First-principles data

Formula	Space group	System	Functional	Remark	Result
ordered Hf0.5Ti0.5O2	No. 30	Sc incorporated on the Ti sublattice (Sc_Ti), 1 out of 4	DFT-LDA	doubtful: it includes the strain energy of another functional's geometry	substitution energy E_sub 1.52 eV
La3Pt2NiZn3	No. 189	neutral Pt on the Zn site (Pt_Zn), 27-atom supercell	DFT (r2SCAN)	-	average outward displacement of the defect's nearest neighbors 0.093 Å; largest atomic shift in the host crystal 0.144 Å
K2NaCrH6	Fm-3m	(110) surface, 11.4 Å film	GAM	-	conduction band minimum below the vacuum level 2.53 eV
beta-LiSn	I41/amd	(001) surface, 17.1 Å film	DFT (r2SCAN)	-	mean distance to the closest neighbouring atom 3.015 Å; film thickness measured between the outermost atomic centers 15.34 Å; shortest interatomic contact 2.993 Å
Cu8In	No. 139	-	rev-vdW-DF2	-	DOS near EF (about ±0.2 eV) 0.313 states/eV per atom
FePt2Ga	No. 139	-	DFT (PBEsol)	-	length of lattice vector a 3.899 Å; cell parameter along the c axis 7.337 Å; theoretical density 15.36 g/cc; mean distance to the closest neighbouring atom 2.677 Å; shortest interatomic contact 2.677 Å
potassium hexafluorohafnate	No. 189	-	DFT (r2SCAN)	doubtful	harmonic average of the effective mass of holes over crystal directions 8.080 m0
ordered Hf1.5Zr1.5NbN4	No. 12	neutral Nb-site vacancy (V_Nb), 48-atom supercell	DFT (PBEsol)	doubtful: it relaxed to a cell whose proportions differ from the given one's by over 8%	DOS near EF (about ±0.4 eV) 0.290 states/eV per atom
Li2BaAs2	No. 139	-	DFT (r2SCAN)	-	shear modulus (VRH average) 36.11 GPa; Young's modulus (Voigt–Reuss–Hill average) 83.80 GPa; Poisson's ratio (Hill) 0.160; polycrystalline longitudinal sound velocity 4.460 km s⁻¹; transverse sound velocity vt of the polycrystalline aggregate 2.837 km s⁻¹; Debye characteristic temperature from elastic data 330.0 K
pentaniobium trisilicide	No. 69	Cr incorporated on the Si sublattice (Cr_Si) (9-fold site), 1 out of 12	rMS-RPBEl	-	DOS near EF (about ±0.4 eV) 0.485 states/eV per atom
ordered Ta0.5Nb0.5NiAl2(010) surface	No. 8	3.8 Å thick layer	DFT (PBEsol)	-	electron work function 4.25 eV
trimanganese silicide	No. 225	-	PBEsol+DMFT	-	max. long-lived d moment (PM state) 2.245 μ_B; largest instantaneous d-shell magnetic moment 2.711 μ_B
MgMoPd6	No. 123	neutral Mo on the Pd site (Mo_Pd) (next to 2 Mg, 2 Mo and 8 Pd), 32-atom supercell	hybrid DFT (HSE06)	-	DOS near EF (about ±0.4 eV) 0.367 states/eV per atom
Zr2NiAl8	No. 123	neutral Al-site vacancy (V_Al) (site 2 of 3), 33-atom supercell	r2SCAN+SOC	-	DOS near EF (about ±0.4 eV) 0.323 states/eV per atom
ordered Ba1.5Ca0.5GeO4	No. 164	Se incorporated on the O sublattice (Se_O) (2-fold site), 1 out of 16	hybrid DFT (HSE06)	-	length of lattice vector a 5.924 Å; cell parameter along the c axis 7.848 Å; mean nearest-neighbor distance dNN of the dopant site 2.265 Å; relative change in mean atomic volume 5.583 %
FrRbO4(010) surface	No. 12	6.4 Å thick layer	HSEsol	doubtful: it includes the strain energy of another functional's geometry	γ_surf 0.11 J m⁻²